Within LAK on r2SCAN geometries, a Zn atom (bonded to 4 O; 3.79 Å from the defect) at an O vacancy holding one H (charge -1; as H on metal; the missing O was bonded to 2 Ga and 2 Zn; nearest metals Zn at 1.8 Å, Zn at 2.2 Å, Ga at 2.7 Å, Ga at 3.1 Å and Ga at 3.4 Å) in amorphous In-Ga-Zn oxide (In:Ga:Zn = 1:3:6) (remark: such values missed their lab check; a learned potential made the glass; it may ionize in a larger cell; metals trap two of the electrons, and in HSE06 such forms are almost never as stable as charge +1; the sign means little, as η is near 1) is found to have an electric quadrupole interaction constant C_Q(⁶⁷Zn) of 20.6 MHz. Mg on Hf's site next to N on O's site in HfO2 (space group Pca21) (charge +3, at a 3-fold site of O, C1 symmetry, local vibrational mode: the highest of 3) was studied in PBEsol at r2SCAN's lattice (remark: its lab check passed, but had no case like this), where its ν$_{harm}$ equals 1264 cm^-1. interstitial O near the interface of amorphous Al2O3 on amorphous SiO2 (4.7 Å into the amorphous Al2O3 from interface 1, bonded to 2 Al + 1 O at charge +1, bonded to 3 Al at charge -2) was studied in TASK (remark: one site in one model; a metastable level in HSE06; the glass itself may hold the carrier; includes a wider rearrangement of the stack; the defect moves or rebonds away from this site; not converged with the cell's size; its depth differs with its charge; the same calculation in HSE06 missed its lab check), where its -1/-2 trap level above the valence band edge of amorphous Al$_2$O$_3$ equals 0.59 eV. Substitutional C next to substitutional C in diamond-cubic germanium (total magnetization (μB): 0 for q = 0, 1 for q = -1) was studied in DD-r2SCAN (remark: the pair isn't bound at some charges), where its acceptor level (0/-) above E$_v$ equals 0.36 eV and its acceptor level (0/-) below E$_c$ equals 0.34 eV. The band of the symmetric Ru-C stretch of CH3 bonded to three Ru (2 modes per cell) at the reacting site before the step AlMe2* → AlMe* + Me* (earlier: AlMe3 monomer dissociates at its bond to Me) on pristine Ru(0001) (lateral cell size 1.0 nm²) was studied in r2SCAN+rVV10 (remark: such values missed their lab check in r2SCAN+rVV10; one Me had left the Al atom beforehand, which the equation doesn't show; other bonds also changed, which the equation doesn't show), where its minimum harmonic wavenumber among the band's modes equals 378 cm^-1 and its ω$_{harm}$ (highest mode of the band) equals 390 cm^-1. Within r2SCAN on HSE06 geometries, Zn on Ga's site next to interstitial Li in beta-Ga2O3 (space group C2/m) (charge +2, spin 1, on the Ga site with 4 O at a mean 1.84 Å, about Cs symmetry, nucleus: Zn with 4 O at 1.80 to 2.08 Å, 1 Ga at 2.50 Å and 1 Li at 2.50 Å, part of the defect, 2.99 Å from the atom with the most spin) (remark: the isotropic part lacks core polarization) is found to have an a$_{iso}$(⁶⁷Zn) of 0.20 MHz and a Zn-67 anisotropic HFCC A$_{dip}$ (A∥ = A$_{iso}$ + 2A_dip) of 0.07 MHz. Within HSE06 on r2SCAN geometries, an O atom (bonded to 3 In and 1 Zn; 2.98 Å from the defect) at an O vacancy holding one H (charge -1; as H on metal; the missing O was bonded to 3 In and 1 Zn; nearest metals In at 2.0 Å, Zn at 2.4 Å, In at 2.4 Å, In at 2.5 Å and Zn at 2.9 Å) in amorphous In-Ga-Zn oxide (In:Ga:Zn = 2:1:3) (remark: such values missed their lab check; a learned potential made the glass; metals trap two of the electrons, and in HSE06 such forms are almost never as stable as charge +1; includes a lasting rearrangement of the glass) is found to have a ¹⁷O quadrupole coupling constant (C_Q) of 1.68 MHz. Within LC-ωPBE, a dangling bond on an As atom bonded to two Ga atoms and one In atom close to the In$_{0.5}$Ga$_{0.5}$As(110)/Al$_2$O$_3$ interface (1.0 Å into the In0.5Ga0.5As from interface 1, the upper (110) face of In0.5Ga0.5As against Al2O3, total charge 0, reaction: As• + H2O → As-OH + H) (remark: one path at one site in one model; the released atom ends up bonded, not free; an end point may not be fully relaxed; the path dips below its start; not checked against measurements) is found to have an E$_{FS}$ − E$_{IS}$ of 1.18 eV. Within finite-field PBEsol, those unreacted O-H bonds that were held in place (5 per cell) around the step O-H* + Hf(OEt)4 → O-Hf(OEt)3* + EtOH on SiO$_2$(101) (α-cristobalite, 4.9 single silanols/nm²) (lateral cell size 1.6 nm²) (remark: not checked against measurements; the product may have lower forms; each bond is taken as a local mode) is found to have an integrated molar absorption coefficient summed over their IR stretching bands (after the step, field normal to the surface) of 32 km/mol. Within r2SCAN+rVV10//rev-vdW-DF2, cyclo[C(CH)CHCHCHCH] adsorbed on Hf/N-terminated HfN(100) (remark: the same calculation in rev-vdW-DF2 missed its lab check) is found to have a formation energy w.r.t. CH$_4$(g) + H$_2$(g) of 6.14 eV. Within LC-ωPBE-D3(BJ)/SMD//B3LYP-D4, Si–N bond cleavage by H$_3$PO$_4$ at SiF$_2$-NH in the SiF$_2$NH(SiH$_2$NH) ring (silicon nitride cluster model) in aqueous solution (1 M etchant, 3 more waters treated explicitly, associative channel, distinct from the lowest-lying path found) (remark: this method missed its lab check; ωB97M-V's Si-N barriers are far below those from measured etch rates) is found to have a ΔG‡(25 °C, largest rise from reactants or any earlier minimum) of 36.4 kJ/mol. Within HSE06 on r2SCAN geometries, an In atom (bonded to 5 O; 3.47 Å from the defect) at interstitial H (charge -1; as H on metal; nearest metals Ga at 1.6 Å, In at 2.3 Å, In at 2.9 Å, In at 3.5 Å and In at 3.6 Å) in amorphous In-Ga oxide (In:Ga = 2:1) (remark: such values missed their lab check, which had only other elements; a learned potential made the glass; usually not the lowest form at this charge; includes a lasting rearrangement of the glass) is found to have a ¹¹⁵In quadrupolar coupling constant C_Q of 201 MHz. Within PBEsol, In/Gd co-doped zinc-blende AlN (4.17% In and 4.17% Gd, as fractions of cation sites) (stress-free, Al$_{44}$In$_2$Gd$_2$N$_{48}$ SQS supercell, one configuration) (remark: the same calculation in HSE06 missed its lab check; 4f levels left out) is found to have a theoretical energy gap (counting any defect levels) of 2.98 eV. Si-H bond oxidation by aqueous peracetic acid (Si cluster model Si(SiH$_3$)(OH)$_2$-H) (3 additional explicit water molecules, 1 M etchant, stepwise oxidation) was studied in LC-ωPBE-D3(BJ)/SMD//B3LYP-D4 (remark: this method missed its lab check), where its ΔG(INT) vs. separated reactants (adduct, 25 °C) equals 58.2 kJ/mol and its TS2 free energy at 25 °C referenced to infinitely separated reactants (H-O bond making, Si-H and O-O bond breaking) equals 116.5 kJ/mol. wurtzite Zn$_{0.67}$Mg$_{0.33}$O with 8.33% Na on the cation sublattice compensated by V_O on 4.17% of O sites (stress-free, Zn$_{28}$Mg$_{16}$Na$_4$O$_{46}$ SQS supercell, one configuration) was studied in LDA (remark: not checked against measurements), where its longitudinal wave velocity along the c axis at constant electric displacement equals 6.40 km/s. Mo diffusion along the coincidence interface of Ru(0001) with β-Si3N4(0001) (coincidence-site match of 25:3 surface cells, θ = 30°, Si$_3$N$_4$ strain 2.6%, 2.6%) was studied in PBEsol (remark: the same calculation in r2SCAN missed its lab check; an idealized interface), where its migration barrier of the Mo_Ru–V_Ru complex in the [2$\bar{1}$$\bar{1}$0] direction equals 2.76 eV, its migration barrier of the Mo_Ru–V_Ru complex in the [01$\bar{1}$0] direction equals 2.76 eV, its energy barrier for Mo interstitial or interstitialcy migration along [2$\bar{1}$$\bar{1}$0] equals 3.42 eV and its energy barrier for Mo interstitial or interstitialcy migration along [01$\bar{1}$0] equals 3.42 eV. a free-standing (011) film of 8 cation layers cut from polar orthorhombic (Pca21) Hf0.5Zr0.5O2 (polar axis c, Hf and Zr in alternate planes, with 2 H2O taken up on each face and 1 × (H⁺ taken off on the positive face and H⁺ added on the negative face) per 37 Å² cell) was studied in r2SCAN on r2SCAN+rVV10 geometries (remark: not checked against measurements; the bare film is only metastable), where its H$_2$O uptake energy per cell with respect to the clean slab (negative values favor uptake) equals -7.010 eV. Within PBEsol on HSE06 geometries, a Si dangling bond (backed by three O) with added Cl (charge 0; 4.6 Å into the amorphous SiO2 from the interface; nearest its centre are Cl at 1.0 Å, Si at 1.0 Å and O at 2.1 Å) in a stack of SiO$_2$/strained-Si$_{0.75}$Ge$_{0.25}$(110) (in-plane lattice constant of Si) (remark: atoms' shifts narrowly missed their lab check; one small model of the interface) is found to have an initial-state shift in the 1s binding energy of one oxygen atom caused by the defect centered 3.9 Å away of -0.02 eV, an initial-state shift in the 2p binding energy of one silicon atom caused by the defect centered 4.0 Å away of 0.01 eV, an initial-state shift in the 1s binding energy of one oxygen atom caused by the defect centered 4.1 Å away of -0.02 eV, an initial-state shift in the 1s binding energy of one oxygen atom caused by the defect centered 4.2 Å away of 0.02 eV, an initial-state shift in the 1s binding energy of one oxygen atom caused by the defect centered 4.4 Å away of 0.03 eV and an initial-state shift in the 2p binding energy of one silicon atom caused by the defect centered 4.7 Å away of -0.07 eV. Within r2SCAN, an O atom (bonded to 2 Ga and 1 Zn; to 1 Ga and 2 Zn without the defect; 2.66 Å from the defect) at an O vacancy with one H 4.3 Å away (charge -1; as H on metal; the missing O was bonded to 2 In and 2 Zn; the metals nearest to the vacant site are In at 1.7 Å, Zn at 1.9 Å, Zn at 2.0 Å, Zn at 2.6 Å and Zn at 3.3 Å) in amorphous In-Ga-Zn oxide (In:Ga:Zn = 1:1:2) (remark: not checked against measurements; a learned potential made the glass; it may ionize in a larger cell; metals trap two of the electrons, and in HSE06 such forms are almost never as stable as charge +1; includes a lasting rearrangement of the glass; without the cell's charged background, about 0.2 eV higher per unit of positive charge; with the core hole its sign may differ) is found to have an initial-state O 1s core-level shift (CLS) from the mean O binding energy in the defect-free film of -0.45 eV and a ΔE$_B$(O 1s, initial state) with respect to the same site in the defect-free cell of 0.13 eV. Within optB86b-vdW on r2SCAN geometries, Ca diffusion by exchange with a vacancy in TaSi$_2$ (tantalum disilicide) (space group No. 180) (substitutional on the Si site, paired with V_Si) (remark: the same calculation in r2SCAN missed its lab check) is found to have a Q at fixed vacancy concentration of 0.62 eV. V_N near the interface of coherently strained Al$_{0.25}$Ga$_{0.75}$N on GaN(0001) (1.0 Å into the Al0.25Ga0.75N from interface 1, the Ga face, (0001), of GaN against Al0.25Ga0.75N, total charge +1, reaction: the N vacancy + H2 → 2 H on its cations) was studied in r2SCAN (remark: one path at one site in one model; not checked against measurements), where its forward activation energy equals 0.12 eV, its E$_a$,rev equals 1.95 eV and its E$_{FS}$ − E$_{IS}$ equals -1.83 eV. Within PBEsol, tungsten on Ru sites in the RuAl(110) / Si-terminated 3C-SiC(111) coincidence interface (one impurity atom per 1.64 nm², near-coincidence match of 13:20 surface cells, in-plane rotation 16.1°, misfit accommodated by straining SiC 0.8% and -1.3%) (remark: the same calculation in r2SCAN missed its lab check; an idealized interface, with no sites tried inside the SiC) is found to have a Rice-Wang change in work of separation per solute atom, solute on the RuAl fracture surface (negative if embrittling) of -0.69 eV. Within HSE06, a Si atom (bonded to 1 O at 1.68 Å, 1 N at 1.70 Å, 1 Si at 2.31 Å and 1 Ge at 2.33 Å; bonded to the added N; 0.7 Å into the Si0.75Ge0.25 from the Si0.75Ge0.25/SiO2 interface at the channel's upper face) at a Si dangling bond (backed by one Ge, one O and one Si) with added NH2 (charge 0; 0.3 Å into the amorphous SiO2 from the Si0.75Ge0.25/SiO2 interface at the channel's upper face) in a stack of HfO$_2$/SiO$_2$ on s-Si$_{0.75}$Ge$_{0.25}$(001) (pseudomorphic to Si) (remark: one small model of the interface; the alloy is an ordered stand-in) is found to have a Si IAO charge (ground state) of 0.97 e. diffusion of the interstitial H along the coincidence interface of Si-terminated CoSi2(111) with Ti(0001) (matched at 7:12 surface cells, rotated by 10.9°, Ti strained by -2.2% and -2.2%) was studied in r2SCAN (remark: this method missed its lab check; an idealized interface; the host has moments that may be an artifact; the defect probably lies lower away from the interface; not relaxed in its magnetic state; the interface was relaxed in a higher electronic state), where its barrier height for diffusive migration along [$\bar{1}$01] equals 0.83 eV, its barrier height for diffusive migration along [1$\bar{2}$1] equals 0.83 eV, its minimum migration barrier over directions, relative to the bulk value equals 0.63 eV and its migration barrier in the easiest direction minus the bulk's, plus the segregation energy equals -0.83 eV. Within rev-vdW-DF2, the reaction Ti(HN(CH3)2)(N(CH3)2)2Cp(NH)* → Ti(N(CH3)2)2Cp(NH)* + HN(CH3)2* on N/Ti-terminated TiN(100) (remark: this method missed its lab check; only an estimate, as no saddle converged) is found to have an activation barrier relative to the adsorbed reactant of 0.21 eV. Within DD-PBE0 on HSE06 geometries, substitutional Be on the Si site next to substitutional Be on the Si site in 4H-silicon carbide (space group No. 186) (4H polytype, q = -1, S = 1/2, Si(h)–Si(h) sites, near-C1 symmetry) is found to have an integrated spin density summed over all Be sites of 0.06 electrons, an integrated spin density summed over all C sites of 0.89 electrons and an integrated spin density summed over all Si sites of 0.05 electrons. a single Hf adatom at a square-microfacet (A-type) step on the Pt(111) surface was studied in PBEsol (remark: the adatom is metastable, as it's lower once it enters or rearranges the surface), where its E$_{step}$ − E$_{terrace}$ (adatom at the lower step edge) equals -1.559 eV. Y on Zr's site next to Y on Zr's site in ZrSiO4 (space group I41/amd) (charge -1, spin 1/2, about Cs symmetry) was studied in r2SCAN on HSE06 geometries, where its integrated spin density summed over all O sites equals 1.04 electrons, its integrated spin density summed over all Si sites equals -0.02 electrons, its integrated spin density summed over all Y sites equals -0.01 electrons and its integrated spin density summed over all Zr sites equals -0.01 electrons. Within LAK on r2SCAN geometries, an In atom (bonded to 6 O at 2.02 to 2.36 Å) in amorphous In-Ga-Zn oxide (In:Ga:Zn = 10:1:1) (defect-free, quenched sample 5) (remark: such values missed their lab check, which had only other elements; a learned potential made the glass) is found to have a ¹¹⁵In quadrupolar coupling constant C_Q of -310 MHz. Interstitial O next to substitutional Hf on the La site in hexagonal lanthanum oxide (space group No. 164) (most stable configuration of each charge state) was studied in HSE06 (remark: not checked against measurements), where its relaxation volume for q = +1, E$_F$ at the VBM equals 3.4 Å3, its relaxation volume in charge state +1 with the Fermi level at the conduction band minimum equals 4.3 Å3, its ∂E^f/∂ε$_{biax}$, (001) plane, tensile ε > 0, q = +1, E$_F$ = VBM equals 54 meV/%, its strain sensitivity of the defect formation energy under [100] uniaxial tensile stress, signed minimum over orientations (q = +1, Fermi level at VBM) equals -35 meV/% and its strain coefficient of the formation energy (tension positive) for uniaxial loading along [100] with free lateral relaxation, most positive over orientations, charge +1, Fermi level at E$_V$ equals 74 meV/%. gaseous GaH2(NEt2) (name: (diethylamido)dihydridogallium) was studied in binary-encounter-Bethe (BEB) theory on G0W0 levels//ωB97X-D3(BJ) (remark: not checked against measurements), where its electron-impact ionization rate constant (Maxwellian EEDF, T$_e$ = 2 eV) equals 5e-16 m³/s, its electron-impact ionization rate constant (Maxwellian EEDF, T$_e$ = 3 eV) equals 3.8e-15 m³/s, its electron-impact ionization rate constant (Maxwellian EEDF, T$_e$ = 5 eV) equals 2.4e-14 m³/s and its electron-impact ionization rate constant (Maxwellian EEDF, T$_e$ = 10 eV) equals 1.3e-13 m³/s. A free-standing 2.96 nm thick (101) film of Al3Hf (space group I4/mmm) (D022 structure, 33 atomic layers, both faces Al-terminated and cut 0.90 Å above the next Al layer, 300 K, current along [010], by projection on atomic spheres) was studied in r2SCAN (remark: partly reconstructed from the ideal cut), where its relative contribution of atomic layer 13 from the top (aluminum) to the ballistic conductance equals 1.1 %, its relative contribution of atomic layer 14 from the top (aluminum) to the ballistic conductance equals 1.0 %, its relative contribution of atomic layer 15 from the top (hafnium) to the ballistic conductance equals 9.4 %, its relative contribution of atomic layer 16 from the top (aluminum) to the ballistic conductance equals 0.9 % and its relative contribution of atomic layer 17 from the top (aluminum) to the ballistic conductance equals 1.1 %.